DFT results

When an Au_{Mo} center in 2H-MoTe₂ (space group P6₃/mmc) is calculated with r²SCAN+rVV10, the distance between Au and its nearest neighbor Te in the +1 charge state is 2.66 Å, the Au displacement from the ideal lattice site, charge state +1 is 0.66 Å, the distance between Au and its nearest neighbor Te in the 0 charge state is 2.65 Å, the Au displacement from the ideal lattice site, charge state 0 is 0.70 Å, the distance between Au and its nearest neighbor Te in the -1 charge state is 2.65 Å and the Au displacement from the ideal lattice site, charge state -1 is 0.73 Å.